Simulation summary

According to GFN1-xTB (tight binding), InAl$_{3}$P$_{3}$As (space group P3m1) has a bulk modulus of 68 GPa. At the N12-SX level, Fe$_{7}$InN$_{2}$ (space group P4/mmm) shows a calculated band gap of 0.0 eV.